Simulation summary

Compound	Case	Functional	Remark	Difference of the In 3d binding energy from that of gaseous InCl3 (the solid's counted from the valence band maximum of Si, and the gas's from the vacuum level) [eV]
SiO2 on Si(001)	added In atom (bonded to 1 H at 1.98 Å and 3 Si at 2.50 to 2.53 Å; 3.9 Å into the Si from the interface) at In on Si's site with added H (charge 0; 3.2 Å into the Si from the interface) in a stack	PBEsol ΔSCF on HSE06 geometries	atoms' shifts narrowly missed their lab check; one small model of the interface	-9.18